Simulation summary

| Compound | Space group | System | Method | Result |
|---|---|---|---|---|
| N3PaSr2 | C2/m | (131) surface plane | r2SCAN+rVV10 | surface energy 0.91 J/m2 |
| ClNbS3Se2W2 | R3m | - | r2SCAN+rVV10 | density 7.16 g/cm³; energy above competing phases 26 meV/atom; cohesive energy 5.38 eV/atom |
| ThUO4 | P4/mmm | - | r2SCAN | bulk modulus 204 GPa |
| Ga2O5Si | Pnnm | element: Ga | GIPAW in r2SCAN-L, on the structure from r2SCAN | mean shift of ⁷¹Ga 74 ppm; largest span of ⁷¹Ga's shielding 187 ppm |
| Sb2SiV4 | I4/mcm | - | PBEsol | formation energy -0.35 eV/atom |
| kesterite CuLi2PS4 | - | - | HSE06 | calculated band gap 3.34 eV |
| Ca2MnO6Ti | P21/c | - | r2SCAN | formation energy -3.04 eV/atom |
| Ge2SiTeTh2 | Amm2 | - | r2SCAN | volume 24.8 Å³/atom |
| BeN4Si2Zn | I-4 | B_Si defect | r2SCAN, against HSE06's band edges | defect's donor level, below the conduction-band bottom 3.90 eV; defect's deepest level, from the nearer band edge 1.37 eV; dopant acceptor level above the valence-band top 1.37 eV |
| Lu3Y3NiCuGe4 | P2/c | - | r2SCAN | formation energy -0.75 eV/atom |
| C5CrTa5W | P4/nmm | - | r2SCAN | density 14.08 g/cm³; energy above competing phases 10 meV/atom; cohesive energy 8.01 eV/atom; states at Fermi level 0.28 per eV per atom |
| BeO88Sr7Ta32 | P1 | - | r2SCAN | density 7.76 g/cm³; energy above competing phases 14 meV/atom |